Calculated properties

With DFT-PBEsol, we obtain for tin dioxide (space group P6$_{3}$/mmc) a D$_{calc}$ of 2.893 g/cm³, an average nearest-neighbor distance of 1.915 Å, a length of lattice vector a of 6.255 Å, a unit cell dimension c of 10.21 Å and an average bond length from Sn to its 4 closest atoms of 1.915 Å. When SnO2 (cassiterite, P42/mnm) is measured, the density is 6.99 g/cm³ (gem-quality mineral).

Calculations on SnGeSi$_{4}$O$_{12}$ (space group C2) with DFT-PBE yield a D$_{calc}$ of 3.214 g/cm³, an average nearest-neighbor distance of 1.666 Å, a length of lattice vector a of 14.42 Å, a lattice parameter b of 4.979 Å, a unit cell dimension c of 9.109 Å and an interaxial angle β in the conventional cell of 128.5 deg.

Calculations on ordered Ta$_{1.5}$Nb$_{1.5}$S$_{2}$O$_{2}$ (space group Pm) with DFT-PBE yield a D$_{calc}$ of 7.125 g/cm³, an average nearest-neighbor distance of 2.245 Å, a length of lattice vector a of 8.925 Å, a lattice parameter b of 3.158 Å, a unit cell dimension c of 9.106 Å and an interaxial angle β in the conventional cell of 113.0 deg.

Calculations on ordered Si$_{0.5}$Sn$_{0.125}$Ge$_{0.375}$ (space group Pm) with DFT-PBE yield a D$_{calc}$ of 3.986 g/cm³, an average nearest-neighbor distance of 2.426 Å, a length of lattice vector a of 7.008 Å, a lattice parameter b of 4.038 Å, a unit cell dimension c of 7.018 Å and an interaxial angle β in the conventional cell of 109.7 deg.

Calculations on YTh$_{3}$ (space group Pm-3m) with DFT-r2SCAN yield a D$_{calc}$ of 10.08 g/cm³, an average nearest-neighbor distance of 3.576 Å, a length of lattice vector a of 5.057 Å, an average bond length from Th to its 12 closest atoms of 3.576 Å and an average bond length from Y to its 12 closest atoms of 3.576 Å.

Calculations on AlGaO$_{3}$ (space group R-3) with DFT-PBE yield a D$_{calc}$ of 4.753 g/cm³, an average nearest-neighbor distance of 1.893 Å, a length of lattice vector a of 4.965 Å, a unit cell dimension c of 14.21 Å, an average bond length from Al to its 6 closest atoms of 1.944 Å and an average bond length from Ga to its 6 closest atoms of 2.021 Å.

With DFT (LDA), we obtain for ordered CdAl$_{2}$Se$_{2.5}$S$_{1.5}$ (space group Cm) a D$_{calc}$ of 4.697 g/cm³, an average nearest-neighbor distance of 2.471 Å, a length of lattice vector a of 12.87 Å, a lattice parameter b of 7.427 Å, a unit cell dimension c of 7.458 Å and an interaxial angle β in the conventional cell of 125.2 deg.

With DFT-PBEsol, we obtain for BeAlCo2 (space group Fm-3m) a D$_{calc}$ of 6.422 g/cm³, an average nearest-neighbor distance of 2.346 Å, a length of lattice vector a of 5.419 Å, an average bond length from Be to its 8 closest atoms of 2.346 Å and an average bond length from Al to its 8 closest atoms of 2.346 Å.

With DFT-PBEsol, we obtain for phenacite-type germanium nitride a D$_{calc}$ of 5.258 g/cm³, an average nearest-neighbor distance of 1.836 Å, a length of lattice vector a of 8.051 Å, a unit cell dimension c of 3.082 Å and an average bond length from Ge to its 4 closest atoms of 1.840 Å. When it is measured, a = 8.028, c = 3.077 Å (β). When Ge3N4 (hexagonal) is measured, the density is 5.25 g/cm³ (powder, 298 K).

With DFT-PBEsol, we obtain for Al3SbAs2 (space group Cmc21) a D$_{calc}$ of 3.924 g/cm³, an average nearest-neighbor distance of 2.496 Å, a length of lattice vector a of 12.36 Å, a lattice parameter b of 7.133 Å, a unit cell dimension c of 6.771 Å and an average bond length from Sb to its 4 closest atoms of 2.657 Å.

Calculations on ordered InTe$_{0.125}$Se$_{0.125}$S$_{0.75}$ (space group Cm) with DFT-PBE yield a D$_{calc}$ of 4.902 g/cm³, an average nearest-neighbor distance of 2.581 Å, a length of lattice vector a of 10.08 Å, a lattice parameter b of 8.167 Å, a unit cell dimension c of 11.86 Å and an interaxial angle β in the conventional cell of 113.9 deg.

Calculations on BAl$_{2}$InSb$_{2}$As$_{2}$ (space group Amm2) with DFT-r2SCAN yield a D$_{calc}$ of 4.819 g/cm³, an average nearest-neighbor distance of 2.402 Å, a length of lattice vector a of 4.088 Å, a lattice parameter b of 8.287 Å, a unit cell dimension c of 11.66 Å and an average bond length from Al to its 4 closest atoms of 2.566 Å.

With DFT-r2SCAN, we obtain for ordered Ga$_{0.375}$Al$_{0.625}$Sb$_{0.375}$As$_{0.625}$ (space group Cm) a D$_{calc}$ of 4.467 g/cm³, an average nearest-neighbor distance of 2.504 Å, a length of lattice vector a of 14.37 Å, a lattice parameter b of 8.287 Å, a unit cell dimension c of 7.181 Å and an interaxial angle β in the conventional cell of 109.5 deg.

Calculations on CuAg$_{3}$O$_{2}$ (space group R-3m) with DFT-PBE yield a D$_{calc}$ of 6.738 g/cm³, an average nearest-neighbor distance of 1.967 Å, a length of lattice vector a of 6.987 Å, a unit cell dimension c of 7.330 Å, an average bond length from Cu to its 2 closest atoms of 1.825 Å and an average bond length from Ag to its 2 closest atoms of 2.109 Å.

With DFT-PBE, we obtain for MoW$_{2}$Fe$_{3}$Ge$_{2}$ (space group Pmmm) a D$_{calc}$ of 11.53 g/cm³, an average nearest-neighbor distance of 2.648 Å, a length of lattice vector a of 3.759 Å, a lattice parameter b of 3.920 Å, a unit cell dimension c of 7.588 Å and an average bond length from Mo to its 12 closest atoms of 2.734 Å.

Calculations on SrCaOsH$_{6}$ (space group F-43m) with DFT-PBEsol yield a D$_{calc}$ of 5.395 g/cm³, an average nearest-neighbor distance of 1.918 Å, a length of lattice vector a of 7.361 Å, an average bond length from Sr to its 12 closest atoms of 2.605 Å and an average bond length from Ca to its 12 closest atoms of 2.605 Å.

With DFT-PBEsol, we obtain for Pd4Se4Te3S (space group P1) a D$_{calc}$ of 7.718 g/cm³, an average nearest-neighbor distance of 2.535 Å, a length of lattice vector a of 6.268 Å, a lattice parameter b of 6.280 Å, a unit cell dimension c of 6.321 Å and an average bond length from S to its 3 closest atoms of 2.491 Å.

Calculations on YAl$_{3}$N$_{4}$ (space group Cmmm) with DFT-PBE yield a D$_{calc}$ of 4.626 g/cm³, an average nearest-neighbor distance of 2.093 Å, a length of lattice vector a of 6.141 Å, a lattice parameter b of 8.571 Å, a unit cell dimension c of 3.081 Å and an average bond length from Al to its 6 closest atoms of 2.129 Å.

With DFT (LDA), we obtain for InGaO$_{3}$ (space group R32) a D$_{calc}$ of 7.080 g/cm³, an average nearest-neighbor distance of 2.012 Å, a length of lattice vector a of 5.239 Å, a unit cell dimension c of 13.77 Å and an average bond length from Ga to its 6 closest atoms of 2.008 Å.

With DFT-PBEsol, we obtain for ordered BiSb$_{0.5}$As$_{0.5}$ (space group Pm) a D$_{calc}$ of 8.464 g/cm³, an average nearest-neighbor distance of 2.871 Å, an average bond length from Sb to its 6 closest atoms of 3.131 Å and an average bond length from As to its 6 closest atoms of 3.128 Å.

Calculations on Ca$_{3}$AgAu$_{2}$PSb$_{2}$ (space group Pm) with DFT-PBEsol yield a D$_{calc}$ of 7.523 g/cm³, an average nearest-neighbor distance of 2.777 Å, a length of lattice vector a of 7.258 Å, a lattice parameter b of 4.319 Å, a unit cell dimension c of 7.273 Å and an interaxial angle β in the conventional cell of 119.8 deg.

With DFT-PBE, we obtain for InGaAs2 (space group Pmc21) a D$_{calc}$ of 5.219 g/cm³, an average nearest-neighbor distance of 2.538 Å, a length of lattice vector a of 4.201 Å, a lattice parameter b of 7.307 Å, a unit cell dimension c of 6.932 Å and an average bond length from As to its 4 closest atoms of 2.587 Å.

With DFT-PBE, we obtain for HfTi2Si3C6 (space group Cm) a D$_{calc}$ of 4.847 g/cm³, an average nearest-neighbor distance of 1.950 Å, a length of lattice vector a of 5.592 Å, a lattice parameter b of 9.687 Å, a unit cell dimension c of 5.755 Å and an interaxial angle β in the conventional cell of 108.8 deg.

With DFT-PBE, we obtain for Al$_{6}$P$_{3}$Sb$_{2}$As (space group C2) a D$_{calc}$ of 3.287 g/cm³, an average nearest-neighbor distance of 2.463 Å, a length of lattice vector a of 12.93 Å, a lattice parameter b of 5.770 Å, a unit cell dimension c of 8.185 Å and an interaxial angle β in the conventional cell of 108.6 deg.